{"compound": "SrSc2O4", "space_group": "Pnma", "system": "(101) surface, ending in O over ScO, half a plane of O and SrO, from the bulk band edges", "method": "r2SCAN", "conduction band minimum below the vacuum level [eV]": 2.61}
{"compound": "Cd4OS3", "space_group": "Pmn21, No. 31", "system": "(110)-oriented surface, terminated by S over Cd and S, from the bulk band edges", "method": "HSE06", "conduction band minimum below the vacuum level [eV]": 5.10}
{"compound": "bowieite (Rh2S3)", "system": "(001)-oriented surface, terminated by a half-occupied layer of S over S and Rh, from the bulk band edges", "method": "HSE06", "conduction band minimum below the vacuum level [eV]": 5.19}
{"compound": "Ag4SiO4", "space_group": "P42/n, No. 86", "system": "(100)-oriented surface, terminated by Ag (out of AgO) over O (out of AgO), Ag, O, Si, O, Ag, AgO, AgO and Ag, from the bulk band edges", "method": "HSE06", "conduction band minimum below the vacuum level [eV]": 4.01}
{"compound": "Ba6Mg7F26", "space_group": "Immm, No. 71", "system": "(011)-oriented surface, terminated by Ba (out of BaF2) over 2 F, from the bulk band edges", "method": "HSE06", "conduction band minimum below the vacuum level [eV]": -0.39}
{"compound": "2H-BaNiO3", "space_group": "P63/mmc", "system": "(10-10) surface, ending in Ba over O, from the bulk band edges", "method": "r2SCAN+U", "conduction band minimum below the vacuum level [eV]": 2.41}
{"compound": "Y6MnSi2S14", "space_group": "P3, No. 143", "system": "(10-10)-oriented surface, terminated by a half-occupied layer of Mn over S, from the bulk band edges", "method": "HSE06", "conduction band minimum below the vacuum level [eV]": 2.86}
{"compound": "wurtz-stannite AgCd2GaSe4", "system": "(100)-oriented surface, terminated by Se over 2 Cd, from the bulk band edges", "method": "r2SCAN+rVV10", "conduction band minimum below the vacuum level [eV]": 4.83}
{"compound": "Ga4SnO8", "space_group": "C2/m", "system": "(001) surface, ending in O over Ga, from the bulk band edges", "method": "r2SCAN", "conduction band minimum below the vacuum level [eV]": 5.46}
{"compound": "Cs(C2HO4)(C2H2O4)·2H2O", "space_group": "P-1, No. 2", "system": "(100)-oriented surface, terminated by CsH (out of CsH2) over O, from the bulk band edges", "method": "HSE06", "conduction band minimum below the vacuum level [eV]": 2.44}
{"compound": "MgZn2O3", "space_group": "Cc", "system": "(010) surface, ending in Zn2O2 over MgZnO2, from the bulk band edges", "method": "HSE06", "conduction band minimum below the vacuum level [eV]": 4.00}
{"compound": "LuRu3O9", "space_group": "P21/m, No. 11", "system": "(001)-oriented surface, terminated by a half-occupied layer of Ru over O, from the bulk band edges", "method": "r2SCAN", "conduction band minimum below the vacuum level [eV]": 6.49}
{"compound": "K3NbS4", "space_group": "Pnma", "system": "(011) surface, ending in S over S, from the bulk band edges", "method": "r2SCAN+rVV10", "conduction band minimum below the vacuum level [eV]": 3.27}
{"compound": "α-AgF2", "space_group": "Pbca", "system": "(100) surface, ending in half a plane of Ag over F, from the bulk band edges", "method": "r2SCAN", "conduction band minimum below the vacuum level [eV]": 6.56}
{"compound": "NaLuP2S6", "space_group": "P-1, No. 2", "system": "(-112)-oriented surface, terminated by S (out of 3 S) over S, 2 S (out of 3 S) and S, from the bulk band edges", "method": "HSE06", "conduction band minimum below the vacuum level [eV]": 3.24}
{"compound": "cubic In2O3", "system": "(110)-oriented surface, terminated by InO2 over In2O2, from the bulk band edges", "experimental value": "In2O3 (Ia-3): electron affinity 4.5 eV", "method": "r2SCAN", "conduction band minimum below the vacuum level [eV]": 4.69}
{"compound": "cubic perovskite BaSnO3", "system": "(100)-oriented surface, terminated by BaO over SnO2, from the bulk band edges", "experimental value": "BaSnO3 (Pm-3m): electron affinity 3.91 eV", "method": "HSE06", "conduction band minimum below the vacuum level [eV]": 2.24}
{"compound": "Ca(OH)Cl", "space_group": "P63mc", "system": "(10-10) surface, ending in half a plane of O2H2 over CaCl, from the bulk band edges", "method": "HSE06", "conduction band minimum below the vacuum level [eV]": 1.48}
{"compound": "Sr2CoSi2O7", "space_group": "P-421m, No. 113", "system": "(100)-oriented surface, terminated by O over Sr, from the bulk band edges", "method": "HSE06", "conduction band minimum below the vacuum level [eV]": 1.92}
{"compound": "NaHoSe2", "space_group": "R-3m, No. 166", "system": "(0001)-oriented surface, terminated by a half-occupied layer of Na over Se, from the bulk band edges", "method": "HSE06", "remark": "4f levels left out", "conduction band minimum below the vacuum level [eV]": 0.89}
{"compound": "KCeGeSe4", "space_group": "P21, No. 4", "system": "(10-1)-oriented surface, terminated by Ce over Se, from the bulk band edges", "method": "r2SCAN+rVV10", "conduction band minimum below the vacuum level [eV]": 3.21}
{"compound": "CdZnSi2As4", "space_group": "I-4", "system": "(100) surface, ending in As over As and CdZnSi2, from the bulk band edges", "method": "r2SCAN", "conduction band minimum below the vacuum level [eV]": 3.83}
{"compound": "Tl3SbS4", "space_group": "P-1, No. 2", "system": "(001)-oriented surface, terminated by Tl over S, from the bulk band edges", "method": "r2SCAN+rVV10", "conduction band minimum below the vacuum level [eV]": 3.57}
{"compound": "Nd(HCO2)3", "space_group": "R3m", "system": "(11-20) surface, ending in O over H, C and O, from the bulk band edges", "method": "r2SCAN", "remark": "4f levels left out", "conduction band minimum below the vacuum level [eV]": 2.21}
{"compound": "cubic LaAlO3", "system": "(100)-oriented surface, terminated by a half-occupied layer of LaO over AlO2, from the bulk band edges", "method": "HSE06", "conduction band minimum below the vacuum level [eV]": -0.11}
{"compound": "CsSCN", "space_group": "Pnma, No. 62", "system": "(100)-oriented surface, terminated by S over C (out of CsC), N, Cs (out of CsC) and S, from the bulk band edges", "method": "r2SCAN+rVV10", "conduction band minimum below the vacuum level [eV]": 2.53}
{"compound": "Na2O2·8H2O", "space_group": "C2/c, No. 15", "system": "(100)-oriented surface, terminated by H over O, from the bulk band edges", "method": "HSE06", "conduction band minimum below the vacuum level [eV]": -0.10}
{"compound": "Ba2SrTeO6", "space_group": "R-3", "system": "(0001) surface, ending in half a plane of Sr over Ba, from the bulk band edges", "method": "HSE06", "conduction band minimum below the vacuum level [eV]": -1.17}
{"compound": "SbAs3Se6", "space_group": "P21/m, No. 11", "system": "(10-1)-oriented surface, terminated by Se over As, Se and As, from the bulk band edges", "method": "r2SCAN+rVV10", "conduction band minimum below the vacuum level [eV]": 4.54}
{"compound": "MgSi2B12", "space_group": "Pnma, No. 62", "system": "(101)-oriented surface, terminated by B over SiB3, Mg, 2 B, 2 B, B, SiB3, Mg, 3 B, Si, B, 2 B, 2 B, 3 B and Si, from the bulk band edges", "method": "r2SCAN", "conduction band minimum below the vacuum level [eV]": 2.94}
{"compound": "C8H40N4O16P4", "space_group": "P21/c", "system": "(001) surface, ending in H (out of HO) over H, C (out of CH2O), 2 H, H (out of HN), half a plane of C, N (out of HN), 2 H, H2O (out of CH2O), O, O (out of HO) and O, from the bulk band edges", "method": "r2SCAN+rVV10", "conduction band minimum below the vacuum level [eV]": -0.76}
{"compound": "LiBH4·H2O", "space_group": "P21/c, No. 14", "system": "(001)-oriented surface, terminated by O over H, from the bulk band edges", "method": "r2SCAN+rVV10", "conduction band minimum below the vacuum level [eV]": 0.94}